Simulation summary

glassy InGaZnO4, O atom (bonded to 2 Ga and 1 Zn; 2.91 Å from the defect) at an O vacancy (charge +2; the missing O was bonded to 1 In, 1 Ga and 2 Zn; nearest metals Zn at 1.9 Å, Ga at 2.4 Å, Zn at 2.5 Å, In at 2.6 Å and Ga at 3.4 Å) by DFT (r2SCAN) (remark: not checked against measurements; a learned potential made the glass; includes a lasting rearrangement of the glass; without the cell's charged background, about 0.2 eV higher per unit of positive charge; with the core hole its sign may differ) -> initial-state ΔBE(O 1s) vs. the O mean in the defect-free film 0.09 eV, initial-state ΔBE(O 1s) vs. the same atom without the defect 0.07 eV